ordered Ta<sub>0.5</sub>Nb<sub>0.5</sub>P in C2, No. 5 | BEEF-vdW | calculated energy of the lowest unoccupied state relative to the highest occupied state 0.000 eV
MgAg<sub>2</sub>GeS<sub>4</sub>(100) surface in I-4, No. 82, 14.1 Å thick layer | vdW-DF3-opt2 | valence band maximum below the vacuum level 6.23 eV